Calculated properties

compound & space group & system & theory & surface energy per unit area [J/m2] \\
\hline
In$_{7}$Ge$_{2}$P$_{7}$ & R3m, No. 160 & (11$\bar{2}$0) slab & r²SCAN+rVV10 & 0.80 \\
Li$_{3}$Pd$_{2}$Be$_{13}$ & P$\bar{6}$m2, No. 187 & (11$\bar{2}$0) slab & PBEsol & 1.91 \\